First-principles data

rVV10 run on ZrHf2S4Te2 [C2/m, #12] finished: K_0 = 30 GPa
HSE06 run on pyrite-type GeN2 [Pa-3], Ti substituting for Ge, 1 in 8 finished: computed largest spacing between adjacent energy levels near the Fermi level = 2.112 eV, computed E_LUMO − E_HOMO = 2.112 eV
r2SCAN run on mitrofanovite Pt3Te4 [R-3m, #166] finished: near-Fermi-level density of states (DOS, window half-width ≈ 0.4 eV) = 0.312 states/eV per atom
PBEsol run on ordered Hf0.75Ti0.25TaCr [P2/m, #10] finished: K_0 = 180 GPa